{"formula": "the reaction OH* → H* + O* on Al-terminated NiAl(100)", "xc": "rev-vdW-DF2", "remark": "this method missed its lab check", "reaction barrier measured from the adsorbed reactant [eV]": 0.76}
{"formula": "adsorbate-free Co(0001) surface", "case": "ordered monolayer of the thiol C11H25NS (R-SH → RS* + ½ H2, R = 11-aminoundecyl), molecules packed at 3.81 per nm², 1 to a cell", "xc": "rev-vdW-DF2", "remark": "not checked against measurements; uncertain by about 0.2 μB", "change in spin moment of the ferromagnetic slab upon adsorption [μB per molecule]": -0.6}
{"formula": "polar orthorhombic (Pca21) ZrO2 with La on 6.25% of the cation sites and compensating vacancies on 1.56% of the O sites", "case": "(111) film at -1% biaxial strain, one quasi-random Zr30La2O63 cell, uniform polarization reversal through the tetragonal structure", "xc": "r2SCAN+rVV10", "mean anion–cation relative displacement [Å]": 0.506, "path-averaged dynamical charge of the anion [e]": -1.97}
{"formula": "reaction Ir(C2H4)2(Cp)* + H* → Ir(C2H4)2* + CpH* on Ir(100)", "xc": "RPBE//rev-vdW-DF2", "remark": "this method puts whole depositions too far uphill; a bond is so stretched that an adsorbate may be little more than its pieces", "surface reaction energy ΔE, each adsorbate in its own cell [eV]": -2.79}
{"formula": "gas-phase oxidative addition MoCp2 + GeH4 → MoH(GeH3)Cp2", "xc": "ωB97M-V//ωB97X-D3(BJ)", "remark": "this method missed its lab check on activation energies", "transition-state enthalpy relative to the separated reactants at 298 K for the triplet pathway [kJ mol⁻¹]": 47.9}
{"formula": "α-cristobalite SiO2(101) slab with single (Q3) silanols at a coverage of 4.9 nm⁻²", "case": "surface O atom (bonded to H and Si, and to W of the adsorbate; 0.1 Å above the adsorbate-free surface's top heavy atom) beside the adsorbed product of the step W(CO)6 → W(CO)5* + CO, adsorbed at a surface density of 0.61 × 10¹⁴ per cm²", "xc": "r2SCAN ΔSCF on r2SCAN+rVV10 geometries", "remark": "its lab check passed, but had no case like this; the product may have lower forms", "O 1s binding energy (referenced to the vacuum level of the adsorbate-free surface, calibrated to one measured line) [eV]": 539.30, "O 1s binding energy shift relative to the substrate peak [eV]": 1.32, "O 1s initial-state shift vs. the substrate line [eV]": 1.20, "core-hole screening contribution to the O 1s BE shift relative to the substrate signal [eV]": 0.12}
{"formula": "5-layer stack of InSe in AbbA BccB CaaC AbbA CaaC stacking", "case": "site order: bottom to top, uppercase = anion", "xc": "optB86b-vdW", "remark": "not checked against measurements", "E_VBM − E_vac (top side) [eV]": -5.561, "CBM vs. vacuum (top surface) [eV]": -4.969}
{"formula": "bare Pt(111) slab", "case": "surface Pt atom (bonded to 9 Pt, and to S of the adsorbate; 0.1 Å above the adsorbate-free surface's top heavy atom) beside intact adsorbed EtSH, adsorbed at a surface density of 0.94 × 10¹⁴ per cm²", "xc": "r2SCAN on r2SCAN+rVV10 geometries", "atoms-in-molecules (AIM) charge on Pt in the ground state [e]": 0.00, "atoms-in-molecules (AIM) charge on Pt with the core vacancy present and its charge counted [e]": 0.04}
{"formula": "gaseous IMe", "case": "name: 1,3-dimethylimidazol-2-ylidene", "xc": "binary-encounter-Bethe (BEB) theory on G0W0 levels//ωB97X-D3(BJ)", "remark": "not checked against measurements", "peak position of the electron-impact ionization cross section [eV]": 74}
{"formula": "hydroxyl-terminated β-Ga2O3(010), 5.8 terminal OH and 5.8 bridging OH per nm²", "case": "reaction O-GaEt2* + O3 → O-GaEt(CH2CH2-OOOH)* (oxidant's insertion; following O-H* + GaEt3 → O-GaEt2* + C2H6; the grafted Ga is bonded to one O and one OH of the surface), A = 1.37 nm² per surface cell", "xc": "transition-state theory on RPBE//r2SCAN+rVV10", "remark": "not checked against measurements; a higher saddle may lie on the way; a lower path may exist; one determinant describes ozone poorly", "log10 of the reaction rate per free site in s⁻¹ from the gas at 1 Torr and 200 °C": -2.4, "log10 of the reaction rate per free site in s⁻¹ from the gas at 1 Torr and 300 °C": -1.6, "log10 of the reaction rate per free site in s⁻¹ from the gas at 1 Torr and 400 °C": -1.0}
{"formula": "monoclinic HfO2", "sg": "P21/c", "case": "Ca on Hf's site next to N on O's site, charge +1, spin 1, on the O site with 3 Hf at a mean 2.08 Å, about C1 symmetry, nucleus: O with 4 Hf at 2.13 to 2.28 Å, 2.54 Å from the atom with the most spin", "xc": "DD-PBE0 on HSE06 geometries", "isotropic hyperfine parameter a for ¹⁷O [MHz]": -2.40, "¹⁷O anisotropic hfi parameter (A∥ − a)/2 [MHz]": -1.78, "eQV_zz/h at the ¹⁷O nucleus [MHz]": -1.08, "Voronoi spin population of the atom [electrons]": 0.019}
{"formula": "theta-Al2O3", "sg": "C2/m, monoclinic", "case": "V_O-V_O, charge +1, spin 1/2, on the O site with 3 Al at a mean 1.83 Å and the O site with 3 Al at a mean 1.79 Å, about C1 symmetry, nucleus: Al with 2 O at 1.78 to 1.81 Å, with the most spin", "xc": "PBEsol on HSE06 geometries", "remark": "this charge is never the stable one; the isotropic part lacks core polarization", "isotropic component of the aluminum-27 hyperfine interaction [MHz]": 30.4, "axial part b of the aluminum-27 hyperfine interaction (A∥ = A_iso + 2b) [MHz]": 25.6}
{"formula": "Zr", "sg": "P6_3/mmc, hexagonal", "case": "fully relaxed (0001)[2-1-10] shear deformation", "xc": "r²SCAN", "shear modulus G at small strain [GPa]": 34}
{"formula": "HfN", "sg": "Fm-3m", "case": "K migration by the vacancy mechanism, on Hf's site, paired with a vacancy of Hf", "xc": "RPBE on r2SCAN geometries", "remark": "not checked against measurements; activation energies built on it missed their lab check", "Em (3D) [eV]": 4.20, "energy of the highest solute–vacancy exchange transition state above the lowest-energy solute–vacancy pair [eV]": 2.59}
{"formula": "aqueous complexation of [Fe(H2O)6]³⁺ with the dianion C8H4O4²⁻ yielding [Fe(C8H4O4)(H2O)4]⁺ plus 2 H2O", "case": "ligand, in any protonation state: phthalate", "xc": "ωB97M-V/C-PCM//B3LYP-D4 with no outer waters", "remark": "the same calculation in ωB97M-V/SMD missed its lab check", "log10 of the stability constant at 25 °C": 38.5}
{"formula": "3-atom gold cluster on oxygen-covered W(110) (1/2 monolayer, three-fold hollows, 2×1)", "case": "without surface reaction", "xc": "GGA-PBEsol", "remark": "the same calculation in r2SCAN+rVV10 missed its lab check", "energy difference between heaped or upright and flat-lying structures (former minus latter) [eV]": 0.74}
{"formula": "Hf on W's site in amorphous W50Si20N30", "case": "mean over sites", "xc": "r²SCAN", "remark": "a learned potential made the glass", "Bader partial charge of hafnium [e]": 1.76, "Bader volume of Hf [Å^3]": 12.1, "m_Hf [μ_B]": 0, "distance from Hf to its nearest neighbor [Å]": 2.07}
{"formula": "NiSi(010) surface step CH2C(CH2)NH(ad) → CH2C(CH2)N(ad) + H(ad) (Ni/Si-terminated, cell edges b < a < c)", "xc": "harmonic transition-state theory on optB88-vdW//rev-vdW-DF2", "remark": "the same calculation in rev-vdW-DF2 missed its lab check on barriers", "log10 of the rate constant of the forward reaction in s⁻¹ at 200 °C": 2.4, "log10 of the rate constant of the forward reaction in s⁻¹ at 300 °C": 4.3, "log10 of the rate constant of the forward reaction in s⁻¹ at 400 °C": 5.6, "common logarithm of the rate constant of the back reaction in s⁻¹ per site, at 300 °C and unit coverages": 3.5}
{"formula": "amorphous indium gallium zinc oxide with an atomic ratio of In:Ga:Zn = 5:1:3", "case": "Zn atom (bonded to 4 O; 3.45 Å from the defect) at an O vacancy holding two H (charge 0; as two H on metals; the missing O was bonded to 2 In, 1 Ga and 1 Zn; nearest metals Zn at 2.1 Å, Ga at 2.1 Å, In at 2.2 Å, In at 2.3 Å and In at 3.4 Å)", "xc": "r²SCAN", "remark": "such values missed their lab check; a learned potential made the glass", "⁶⁷Zn quadrupole coupling constant (C_Q) [MHz]": 25.9, "ηQ": 0.74}
{"formula": "cubic BAs", "case": "As_B center, N↑ − N↓ equivalent to 0 μB at q = +2 and 1 μB at q = +1", "xc": "HISS", "offset ΔQ of the potential energy curve minima for charge states +2 and +1 [amu^½ Å]": 0.79, "max. atomic displacement, +2/+1 [Å]": 0.04}
{"formula": "polar orthorhombic (Pca21) Hf0.25Zr0.75O2 with Gd on 6.25% of the cation sites and compensating vacancies on 1.56% of the O sites", "case": "stress-free, one quasi-random Zr23Hf7Gd2O63 cell, uniform polarization reversal with the polar and spacer layers swapping roles", "xc": "r²SCAN", "remark": "not checked against measurements", "polarisation switching barrier [meV per formula unit]": 37.3, "energy offset of the reversed-polarization state from the starting state, without dopant migration [meV per formula unit]": 16.1, "c-axis spontaneous polarization, half the polarization change on switching [μC/cm2]": 45.7}
{"formula": "m-ZrO2", "case": "Si_Zr-Ge_Zr, charge -1, spin 1/2, about C1 symmetry, nucleus: O with 3 Zr at 2.15 to 2.29 Å and 1 Ge at 2.36 Å, 2.36 Å from the atom with the most spin", "xc": "r2SCAN on HSE06 geometries", "remark": "this charge is never the stable one", "eQV_zz/h at the ¹⁷O nucleus [MHz]": 1.05, "Voronoi spin population of the atom [electrons]": 0.099}
{"formula": "amorphous indium gallium zinc oxide with an atomic ratio of In:Ga:Zn = 2:1:3", "case": "O atom (neighbours In at 2.05 Å (which has 6 O), In at 2.07 Å (6 O), In at 2.29 Å (5 O), In at 2.50 Å (4 O); 3.19 Å from the defect) at an O vacancy holding one H (charge -1; as H on metal; the missing O was bonded to 2 In and 2 Zn; nearest metals In at 1.4 Å, In at 2.3 Å, Zn at 2.4 Å, Zn at 3.1 Å and Zn at 3.1 Å)", "xc": "r2SCAN ΔSCF", "remark": "not checked against measurements; a learned potential made the glass; it may ionize in a larger cell; metals trap two of the electrons, and in HSE06 such forms are almost never as stable as charge +1; without the cell's charged background, about 0.2 eV higher per unit of positive charge", "O 1s core-level shift (CLS) from the mean O binding energy in the pristine film [eV]": -0.71}
{"formula": "VN", "sg": "Fm-3m, cubic", "case": "under [100] uniaxial tensile stress", "xc": "r²SCAN", "remark": "not checked against measurements; in r2SCAN the structure is unstable, or nearly so, even before it's strained; run without spin, though a magnetic state lies lower at the highest stress; earlier instabilities weren't tested", "engineering tensile strain at peak stress [%]": 15}